{"compound": "TiPdNiAl", "space_group": "F-43m", "system": "neutral missing nickel atom (v_Ni), 32-atom cell", "method": "r²SCAN", "density of electronic states g(E) within roughly 0.4 eV on either side of the Fermi level [states/eV per atom]": 0.732}
{"compound": "MoInO4", "space_group": "P21/c", "system": "(001) surface plane, 7.3 Å film", "method": "HSE", "net spin moment [μB per atom]": 0.00}
{"compound": "InAsS", "space_group": "P21/m", "method": "r²SCAN", "calculated band-gap energy [eV]": 0.00}
{"compound": "KHg2AlS4", "space_group": "I222", "system": "(010) surface plane, 11.2 Å film", "method": "LDA", "remark": "doubtful: it includes the strain energy of another functional's geometry", "surface formation energy [J/m2]": 0.26}